Task: estimate the DFT (r2SCAN) result for alpha-YSF (P4/nmm).
Answer: average self-force constant of Y 153 N/m, average self-force constant of S 132 N/m and average self-force constant of F 89 N/m

Q: What does DFT (r2SCAN) give for Pb15TiO17 (Pmm2)?
A: The refractive index for polarisation parallel to the a-axis is 2.500, the index of refraction for b-polarized light is 2.518 and the refractive index for light polarized along the c axis is 2.386.

Q: What does r²SCAN + spin-orbit coupling give for InSbS$_{3}$ (Pnma)?
A: The intrinsic charge-carrier density (n$_{i}$, 900 K) is 8.6e+15 per cm³.

Q: What does r²SCAN+rVV10 give for InHg$_{2}$AgS$_{4}$ (I$\bar{4}$2m)?
A: The mean atomic volume is 24.9 A^3/atom.

Q: What does r²SCAN + spin-orbit coupling give for electrons in SrAg2SiSe4 (I222) (remark: The undoped crystal's own electrons and holes change the coefficient by 10 μV/K or more up to 10¹⁸ per cm³ at 900 K, and the second set's often at heavier doping and lower temperature too. Those values hang on the gap, and on giving electrons and holes the same relaxation time. r2SCAN usually makes a gap too narrow. HSE06 gives these bands a gap of 0.97 eV)?
A: The thermopower S with 1e+18 carriers/cm³ at room temperature is -310 μV K⁻¹, the thermopower S with 1e+19 carriers/cm³ at room temperature is -134 μV K⁻¹ and the thermopower S with 1e+20 carriers/cm³ at room temperature is -38 μV K⁻¹.

Task: estimate the DFT (r2SCAN) result for Sc$_{5}$Ge$_{4}$ (Pnma) (evaluated at temperature T = 600 K) (remark: metallic, and in good metals electrons carry most of the heat; by PBEsol, their part is 4.6 W/(m K) at 300 K; the lattice part leaves out scattering by electrons, so may be too high).
Answer: lattice thermal conductivity 1.4 W/(m K), lattice contribution to thermal conductivity in the isotopically pure limit 1.4 W/(m K), lattice thermal conductivity of a polycrystal with 100 nm grains 1.3 W/(m K), phononic thermal diffusivity 0.68 mm²/s, C$_{V}$ 2.06 MJ/(m³ K) and heat-capacity-weighted phonon–phonon linewidth in per cent of frequency 2.2

Task: estimate the r²SCAN+U result for RhFeCa$_{3}$O$_{6}$ (R$\bar{3}$c) (evaluated at temperature T = 300 K).
Answer: force from third-order IFCs as % of that from second-order IFCs at classical thermal displacements 15, percent 4-phonon contribution to τ⁻¹ of heat-carrying phonons 8 and tunnelling contribution as a percentage of thermal conductivity 18

Q: What does hybrid DFT (HSE06) give for IrHoSi$_{3}$ (I4mm)?
A: The relaxation-time-normalized electrical conductivity of the undoped crystal at room temperature is 410 ×10¹⁸ per Ω m s, the relaxation-time-normalized electrical conductivity of the undoped crystal at 600 K is 410 ×10¹⁸ per Ω m s and the relaxation-time-normalized electrical conductivity of the undoped crystal at 900 K is 410 ×10¹⁸ per Ω m s.